Simulation summary

Q: What does r²SCAN+U give for orthorhombic MnCoF$_8$ (space group Imm2) (element: Li)?
A: The computed bandgap of the Li-filled structure is 2.19 eV.

Task: estimate the r²SCAN+U result for monoclinic CrAs$_2$O$_7$ (space group P2$_1$/c).
Answer: computed bandgap of the Li-filled structure 3.30 eV

Task: estimate the r²SCAN+U result for rhombohedral Ni$_3$Cu$_2$O$_8$ (space group R-3m) (element: Li).
Answer: computed bandgap of the Li-filled structure 0.00 eV